Formula & System & Functional & Remark & −E$_{ads}$, relative to the free atom (positive for stable adsorption) [eV] \\
\hline
a single Ru adatom on TiN(111), with a full layer of O in the places of the next N & unreacted with the surface & RPBE & the same calculation in r2SCAN+rVV10 missed its lab check; an idealized termination & 2.11 \\
Mo/GaN(10-10) (single adatom, bare surface) & unreacted with the surface & r²SCAN+rVV10 & this method missed its lab check & 2.61 \\